Calculated properties

When Sb4P2TeS3 in Cm, monoclinic is calculated with MS-B86bl (remark: doubtful: it includes the strain energy of another functional's geometry), the energy of formation is -0.03 eV/atom.
We ran DFT-PBEsol on HfZrCoAs in P21/m, monoclinic and found that its energy of formation is -0.84 eV/atom.
When Sc2ZrO in P63/mmc is calculated with MACE-MPA-0 (machine-learned potential), the energy of formation is -1.54 eV/atom.
When Ti2GaC in R-3m, rhombohedral is calculated with DFT (LDA) (remark: doubtful: it includes the strain energy of another functional's geometry), the energy of formation is -0.79 eV/atom.
When La5ZnPb3 in P63/mcm, hexagonal is calculated with DFT-PBEsol, the energy of formation is -0.55 eV/atom.
We ran DFT (LDA) on Y3NiSn5 in P-62m (remark: doubtful: it includes the strain energy of another functional's geometry) and found that its energy of formation is -0.62 eV/atom.
When CaLa5Au6 in Immm, orthorhombic is calculated with r2SCAN-L (remark: doubtful: it includes the strain energy of another functional's geometry), the energy of formation is -0.80 eV/atom.
When InSnCrF6 in P3, trigonal is calculated with r2SCAN+rVV10 (remark: doubtful), the energy of formation is -2.58 eV/atom.
When HgIn4P4S in R3m, rhombohedral is calculated with DFT-r2SCAN, the energy of formation is -0.36 eV/atom.
We ran DFT-r2SCAN on Pd4SeS3 in P-1, triclinic and found that its energy of formation is -0.46 eV/atom.
We ran DFT-r2SCAN on Ta3V2Re6Si in Cmmm, orthorhombic and found that its energy of formation is -0.39 eV/atom.
When LaNiGe in P63/mmc is calculated with PET-OMat-S (machine-learned potential), the energy of formation is -0.72 eV/atom.
When Pd2Ni3PtSi4 in Amm2, orthorhombic is calculated with DFT-PBEsol, the energy of formation is -0.58 eV/atom.
When SnSi in Cm is calculated with DFT-HSE06 (remark: doubtful: it includes the strain energy of another functional's geometry), the energy of formation is 0.15 eV/atom.
We ran PBEsol+D3(BJ) on strontium telluride in P63/mmc, hexagonal and found that its energy of formation is -1.80 eV/atom.
When guanajuatite (bismuth selenide) is calculated with PET-OMAD-S (machine-learned potential), the energy of formation is -0.37 eV/atom. Measurements on Bi2Se3 (R-3m) find a formation enthalpy of -33.9 kcal/mol, or -0.294 eV/atom (298 K, free-energy function of solid estimated, Knudsen effusion).
We ran DFT-r2SCAN on BaSr3Sn2Te6 in P1, triclinic and found that its energy of formation is -1.42 eV/atom.
When Mn2Co3Al in Cmmm, orthorhombic is calculated with DFT-HSE06 (remark: doubtful: it includes the strain energy of another functional's geometry), the energy of formation is -0.10 eV/atom.
When Sr2Sb2O4BrCl in Pm, monoclinic is calculated with DFT-r2SCAN, the energy of formation is -2.28 eV/atom.
When Sc4ZrZn in P4/mmm, tetragonal is calculated with DFT-PBEsol, the energy of formation is -0.11 eV/atom.
When Zr2CuZn6 in P-3m1, trigonal is calculated with BEEF-vdW (remark: doubtful: it includes the strain energy of another functional's geometry), the energy of formation is -0.17 eV/atom.
We ran DFT-PBEsol on ScCu3Ga2 in P63/mmc, hexagonal and found that its energy of formation is -0.33 eV/atom.
We ran DFT-PBEsol on Hf3VCo4Si4 in Pm and found that its energy of formation is -0.85 eV/atom.
We ran DFT-r2SCAN on Pb3SeSTe in C2/c, monoclinic and found that its energy of formation is -0.59 eV/atom.